Calculated properties

Ge2Sc2Se5 (P-3m1), isolated sheet, thickness 1 layer by r2SCAN+rVV10 -> EA 4.9 eV
MnVO4(001) surface (P21/c), film 7.3 angstroms in thickness by DFT (PBE) -> EA 5.8 eV
Sn2PtSSe5 (Cm), sheet, 1 layer by r2SCAN+D3(BJ) (remark: doubtful) -> EA 4.6 eV
alpha-tin(II) oxide, isolated sheet, thickness of 4 layers by r2SCAN meta-GGA -> EA 3.9 eV; vs expt.: SnO (P4/nmm): electron affinity = 3.8 eV (printed film about 4 nm thick, UPS)
orthorhombic perovskite lanthanum gallium oxide(100) surface, film 8.3 angstroms in thickness by DFT (PBE) -> EA 3.3 eV
ordered InSe0.75S0.25 (Pm), isolated sheet, thickness 1 layer by PBE+D3(BJ) (remark: doubtful) -> EA 4.4 eV
ZrTiO4 (I41/a), (001) surface, 10.4 Å film by DFT-LDA -> EA 4.4 eV
quicksilver (Hg) (Im-3m), (001) face, film 5.7 angstroms in thickness by r2SCAN+D3(BJ) -> EA 3.9 eV